## Al₃NbRu₆Ti₂ in P3̄m1, #164
rev-vdW-DF2 results
near-Fermi-level density of states (DOS, window half-width ≈ 0.4 eV): 0.702 states/eV per atom

## elemental tantalum in Im3̄m, #229, substitutional Y atom (YTa), 1 in every 32 substituted
r2SCAN+rVV10 results
near-Fermi-level density of states (DOS, window half-width ≈ 0.4 eV): 1.246 states/eV per atom

## Ge₄IrRh₃Y₂ in P4̄m2, #115, neutral native Ir interstitial (Irᵢ), cell size N_atoms = 30
HSE results
near-Fermi-level density of states (DOS, window half-width ≈ 0.4 eV): 0.297 states/eV per atom

## HfSSe₃Ta in P3m1, #156
mBEEF results
near-Fermi-level density of states (DOS, window half-width ≈ 0.4 eV): 0.344 states/eV per atom

## LaZn2GaGe in Cmme, Al substituting for Ge, 1 in 6
r²SCAN results
near-Fermi-level density of states (DOS, window half-width ≈ 0.4 eV): 0.218 states/eV per atom

## Y7Sc7TeSe13 in R3
r²SCAN results
near-Fermi-level density of states (DOS, window half-width ≈ 0.4 eV): 0.551 states/eV per atom

## Ga₃La₂Pt₄Y in C222, #21
HLE17 results
remark: doubtful: the average over energy may be far from the value at the Fermi level itself, and can even change the other way
near-Fermi-level density of states (DOS, window half-width ≈ 0.4 eV): 1.205 states/eV per atom

## CSi₃ in P3̄m1, #164, neutral vacant C site (VC), cell size N_atoms = 32
GGA-PBEsol results
near-Fermi-level density of states (DOS, window half-width ≈ 0.4 eV): 0.194 states/eV per atom